Simulation summary

Compound	Space group	System	Functional	Remark	Result	expt.
In2Ga3P5	C2	neutral P interstitial, 30-atom cell	r²SCANh	doubtful	theoretical largest eigenvalue gap in the neighborhood of the Fermi level 0.940 eV	Ga0.6In0.4P (alloy, F-43m): band gap = 1.85 eV (approximate; 30-35 nm film made by In ion implantation of GaP(111) and annealing)
Ti₂W₃	R-3m, no. 166	(0001)-oriented surface, d_slab = 13.7 Å	GGA-PBEsol	-	electronic density of states near the Fermi level (within about 0.2 eV) 1.144 states/eV per atom	-
ScBi₃S₆	P2₁/m, no. 11	(010)-oriented surface, d_slab = 7.7 Å	optPBE-vdW	-	valence band maximum below the vacuum level 5.69 eV	-
MgY₃Pd₂CuAl₂	Amm2, no. 38	-	GGA-PBEsol	-	average volume per atom 19.6 A^3/atom	-
Hf₂RuAu₆	C2/m, no. 12	(001)-oriented surface, d_slab = 18.5 Å	GGA-PBEsol	-	electronic density of states near the Fermi level (within about 0.2 eV) 0.358 states/eV per atom	-
Y₃Ru₂Ni	P4/mmm, no. 123	(110)-oriented surface, d_slab = 9.5 Å	r²SCAN	-	electronic density of states near the Fermi level (within about 0.2 eV) 0.826 states/eV per atom	-
ZnGa2Se4	P-42m	-	HSE	-	lattice parameter a 5.474 Å; unit cell dimension c 5.668 Å	-
TaPt₂	Immm, no. 71	neutral H interstitial (Hᵢ), Ta-rich limit, 27-atom supercell	WC	doubtful: it includes the strain energy of another functional's geometry	ΔE_f 0.29 eV	-
GaAl3InBP6	Cm	-	r²SCAN	-	electron effective mass 0.36 m0	-
SnSi₂GeSe₈	C2, no. 5	-	r²SCAN	-	polycrystalline shear modulus in the Voigt-Reuss-Hill approximation 13.14 GPa; Hill-averaged Young's modulus 32.40 GPa; SnGe₃Se₈–SnSi₃Se₈ mixing energy (C2 endmembers as reference) -5.357 meV/atom; Poisson's ratio ν_H in the Hill approximation 0.232; longitudinal acoustic velocity (polycrystalline average) 2.971 km/s; isotropic aggregate V_S 1.754 km/s	-
GaSb	P42/mnm	(001) surface, 8.7 Å film	LDA	-	valence band maximum below the vacuum level 5.06 eV	GaSb (F-43m): ionisation energy = 4.71 eV (photothreshold)
InGa₃TeSe₃	Cm, no. 8	nanosheet, 2-layer slab	LDA	-	theoretical bandgap 0.75 eV	-
Yb₄Ni₈Sn₃Pb	P4/mmm, no. 123	-	GGA-PBEsol	-	average volume per atom 16.7 A^3/atom	-
CoPt₂Ni	Pmm2, no. 25	(110)-oriented surface, d_slab = 4.3 Å	r²SCAN+rVV10	-	work function φ 5.40 eV	-
LaAg₂Al₂	I4/mmm, no. 139	(100)-oriented surface, d_slab = 4.5 Å	SOGGA	-	work function φ 3.83 eV	-
β-Ge₃N₄	P6₃/m, no. 176	Ag dopant on a Ge site (Ag_{Ge}), x_Ag = 16.7%	r²SCAN	-	unit cell dimension c 3.090 Å; average distance from the dopant site to its 4 nearest neighbors 2.069 Å; volumetric strain based on volume per atom 0.779 %	-
CsCdCl2Br	P4/mmm	neutral Cs vacancy, 40-atom cell	r²SCAN	-	mean outward displacement of first-shell atoms from the defect site 0.086 Å; maximum host-atom displacement 0.160 Å	-
Mg3YLu2Ir2Au	Amm2	-	r²SCAN	-	formation enthalpy -0.75 eV per atom	-
ZnIn2Se3S	Cm	-	HSE	-	theoretical bandgap 1.92 eV	-
ScHfIrPd	F-43m, no. 216	(110)-oriented surface, d_slab = 11.5 Å	r²SCAN	-	work function φ 3.87 eV	-
RbSnCl₃	R-3, no. 148	Tl dopant on a Sn site (Tl_{Sn}), x_Tl = 12.5%	r²SCAN	-	theoretical largest eigenvalue gap in the neighborhood of the Fermi level 3.712 eV; theoretical energy gap between occupied and unoccupied states 0.017 eV	-
TaAlSi	P3₂12, no. 153	(0001)-oriented surface, d_slab = 6.7 Å	r²SCAN	-	average nearest-neighbor distance ⟨d_NN⟩ 2.615 Å; distance between the top and bottom atomic planes of the slab 4.488 Å; shortest interatomic distance d_min 2.574 Å	-
GeGa₄Se₇	Pc, no. 7	Cl dopant on a Se site (Cl_{Se}) (site 2 of 7), 1/28 substitution	r²SCAN+D3(BJ)	doubtful: it includes the strain energy of another functional's geometry	ΔE_sub 1.11 eV	-
HfPd₅In₄	P4/mmm, no. 123	-	GGA-PBEsol	-	electronic density of states near the Fermi level (within about 0.2 eV) 0.361 states/eV per atom	-
Cr9Li2Si16	P1	close pair	LDA	doubtful: the moment doesn't fit the electron count, so bands are partly filled on this k-mesh	net spin magnetic moment per cell 2.405 μB; largest local spin magnetic moment μ_spin 0.476 μB	-
ZrTi₅C₆	P-3m1, no. 164	-	TASK	-	electronic density of states near the Fermi level (within about 0.4 eV) 0.124 states/eV per atom	-
CsZnInP2	C2/m	(100) surface, 13.3 Å film	LDA	-	theoretical bandgap 0.63 eV	-
antifluorite Rb₂O	-	(110)-oriented surface, d_slab = 19.0 Å	optB86b-vdW	-	theoretical bandgap 0.67 eV	-
Zr₄InGeN₂	P-6m2, no. 187	(11-20)-oriented surface, d_slab = 8.1 Å	r²SCAN	-	work function φ 3.24 eV	-
Ca₃Pt₃Cu	Cmcm, no. 63	Au dopant on a Cu site (Au_{Cu}), 1/6 substitution	r²SCAN	-	lattice parameter a 4.275 Å; lattice parameter b 10.19 Å; unit cell dimension c 13.79 Å; average distance from the dopant site to its 4 nearest neighbors 2.697 Å; volumetric strain based on volume per atom 0.741 %	-
RbCl2	I4/mmm	Se substituting for Cl (6-fold site), 1 in 20	LDA	doubtful: it includes the strain energy of another functional's geometry	ΔE_sub 2.70 eV	-
MgIrRhAl	F-43m, no. 216	neutral vacant Al site (Va_{Al}), 32-atom cell, chemical potentials of the pure elements	r²SCAN+D3(BJ)	-	ΔE_f 5.71 eV	-